{"compound": "CsSrH3", "space_group": "Pm-3m", "system": "-1% uniaxial strain along [001]", "method": "GGA-PBEsol", "crystal density [g/cm3]": 3.377, "⟨dNN⟩ [Å]": 2.589, "shortest Cs–neighbor distance in the first coordination shell [Å]": 3.381, "first-shell Cs bond distance (max.) [Å]": 3.400, "mean transverse normal strain [%]": 0.134}
{"compound": "V3B4", "space_group": "Immm", "system": "uniaxially strained by +3% along [001]", "method": "GGA-PBEsol", "density of states within about 0.2 eV of the Fermi energy [states/eV per atom]": 0.417, "strain energy per atom [meV/atom]": 13.91, "tension-positive uniaxial stress [GPa]": 17.28}
{"compound": "TiIrCu4", "space_group": "F-43m", "method": "r²SCAN", "V/N [Å3/atom]": 12.4}
{"compound": "Sc4CoAg3", "space_group": "P4/mmm", "system": "uniaxially strained by +2.4% along [001]", "method": "LDA+SOC", "density of states within about 0.2 eV of the Fermi energy [states/eV per atom]": 0.949, "max. atomic spin moment ms [Bohr magnetons]": 0.001}